AsBr2Cl5 (P21) by r²SCAN+D4 → total magnetic moment per atom 0.00 μB per atom
CrVO4-III by GGA-PBE → total magnetic moment per atom 0.00 μB per atom
KFeVO4 (Cc) by r²SCAN+U → total magnetic moment per atom 0.00 μB per atom
Y(OH)Se (P63mc) by r²SCAN+D4 → total magnetic moment per atom 0.00 μB per atom
YbZn2As2 (P-3m1) by r²SCAN → total magnetic moment per atom 0.00 μB per atom
NaScF4 (I41/amd) by r²SCAN → total magnetic moment per atom 0.00 μB per atom
TaVMo2C4 (P-3m1) by r²SCAN → total magnetic moment per atom 0.12 μB per atom
NaTl2MoF6 (Fm-3m) by r²SCANh → total magnetic moment per atom 0.30 μB per atom
AsCl5 (Cmm2) by r²SCAN+D4 → total magnetic moment per atom 0.00 μB per atom
CsGaCl4 (I41/a) by r²SCAN+rVV10 → total magnetic moment per atom 0.00 μB per atom
Fe3Rh2 (R-3m) by r²SCAN → total magnetic moment per atom 2.25 μB per atom [measured: Fe0.6Rh0.4 (alloy): saturation moment per atom 2.26 μB (0 K)]
tetradymite-type Sb2Te2Se by GGA-PBE → total magnetic moment per atom 0.00 μB per atom
Ti2Cu2Sn (P4/mbm) by r²SCAN (remark: the magnetic order is undecided) → total magnetic moment per atom 0.00 μB per atom
FePd3 (Pmmn) by r²SCAN → total magnetic moment per atom 1.06 μB per atom [measured: FePd3 (Cu3Au type, Pm-3m): saturation moment per atom 1.1 μB (atomically ordered, low temperature)]
Cs2PdSe4 (Cmcm) by r²SCAN+rVV10 → total magnetic moment per atom 0.00 μB per atom
Cs2TlNiO4 (C2/m) by r²SCAN+U → total magnetic moment per atom 0.00 μB per atom
LuOCl (R-3m) by r²SCAN → total magnetic moment per atom 0.00 μB per atom
TiSb2S5 (P2) by vdW-DF-cx → total magnetic moment per atom 0.00 μB per atom
K2CoMnSe4 (C222) by r²SCAN → total magnetic moment per atom 0.00 μB per atom
Hg3AsSe4I (P63mc) by r²SCAN+D4 → total magnetic moment per atom 0.00 μB per atom
Cs2As2OF10 (P21/m) by HSE06 → total magnetic moment per atom 0.00 μB per atom
K2NaMnP2 (Ibam) by GGA-PBE → total magnetic moment per atom 0.00 μB per atom
YZn3N3 (P63/m) by HSE06 → total magnetic moment per atom 0.00 μB per atom
GdPdAs (R3m) by r²SCAN (remark: the magnetic order is undecided) → total magnetic moment per atom 0.00 μB per atom
PbPt3Se5 (P31m) by r²SCAN → total magnetic moment per atom 0.00 μB per atom
NiBe5B (P4/mmm) by r²SCAN → total magnetic moment per atom 0.00 μB per atom
CoSO4·H2O (C2/c) by r²SCAN+U+rVV10 → total magnetic moment per atom 0.00 μB per atom
NaFeS2 (R3m) by r²SCAN → total magnetic moment per atom 0.00 μB per atom
YB12 (Fm-3m) by r²SCAN → total magnetic moment per atom 0.00 μB per atom
Ta3O7F (Imm2) by r²SCAN → total magnetic moment per atom 0.00 μB per atom
Rb3Nb(O2)4 (I-42m) by r²SCAN → total magnetic moment per atom 0.00 μB per atom
NaV2F6 (P42/mnm) by r²SCAN → total magnetic moment per atom 0.56 μB per atom